Simulation summary

hybrid DFT (HSE06) run on ordered Ti₀.₂Hf₀.₈ (R3̄m), in the TiTa₄ lattice finished: density of states within about 0.2 eV of the Fermi energy = 1.214 states/eV per atom